DFT results

Ca6YSe8 (I4/mmm) | hybrid DFT (HSE06) | electronic density of states near the Fermi level (within about 0.4 eV): 0.358 states/eV per atom
Ba2CaLa3Ge3Sn3 (C2) | r²SCAN+D3(BJ) | electronic density of states near the Fermi level (within about 0.4 eV): 0.664 states/eV per atom | energy of mixing ΔE_mix (reference states: CaLaGeSn and BaLaGeSn, both in space group Amm2): 13.80 meV atom⁻¹